Calculated properties

Formula; Symmetry; Theory; Mean distance from Ag to its 10 nearest neighbours [Å]; Mean distance from Mg to its 10 nearest neighbours [Å]
Ba₄MgAgSn₄; Cm; PBEsol; 3.373; 3.404